rhombohedral FeCo₃PtNi₃ (R3̄m, rhombohedral), point defect Al_Fe, substituted fraction x = 1/4
functional: PBEsol+DMFT
largest local d moment surviving at long times in the paramagnet: 2.624 Bohr magnetons
largest equal-time local magnetic moment of any d shell: 2.819 Bohr magnetons

monoclinic ReMoVSe₅Te (Cm, monoclinic)
functional: PBEsol+DMFT
largest local d moment surviving at long times in the paramagnet: 0.000 Bohr magnetons
largest equal-time local magnetic moment of any d shell: 1.846 Bohr magnetons